First-principles data

## Ag2SiSe3 (No. 36)
PBEsol results
remark: doubtful
mean high-frequency relative permittivity: 9.901
long-wavelength refractive index n∞ averaged over polarisation directions: 3.147

## Rb2SeI6 (No. 225)
PBEsol results
remark: doubtful
mean high-frequency relative permittivity: 7.446
long-wavelength refractive index n∞ averaged over polarisation directions: 2.729

## VAg3SSe3 (No. 160)
PBEsol results
remark: doubtful
mean high-frequency relative permittivity: 6.928
long-wavelength refractive index n∞ averaged over polarisation directions: 2.632

## sodium scandium lead oxide NaScPb2O6 (No. 146)
PBEsol results
remark: doubtful
mean high-frequency relative permittivity: 6.381
long-wavelength refractive index n∞ averaged over polarisation directions: 2.526

## rhombohedral KNbO3 (R3m), +2% biaxial strain in the (10-10) plane, other dimensions held
LDA results
mean high-frequency relative permittivity: 5.189
long-wavelength refractive index n∞ averaged over polarisation directions: 2.278
expt.: unstrained KNbO3 (Amm2): electronic permittivity 4.69, refractive index 2.33 (at 633 nm)

## ZrTi2Pt3Si3 (P3m1)
HLE16 results
remark: doubtful
mean high-frequency relative permittivity: 20.97
long-wavelength refractive index n∞ averaged over polarisation directions: 4.579

## CdAgAsS4 (No. 82)
EV93 results
mean high-frequency relative permittivity: 5.367
long-wavelength refractive index n∞ averaged over polarisation directions: 2.317

## cesium aluminum fluoride CsAlF4 (No. 123)
PBEsol results
mean high-frequency relative permittivity: 2.278
long-wavelength refractive index n∞ averaged over polarisation directions: 1.509
extraordinary minus ordinary refractive index: -0.028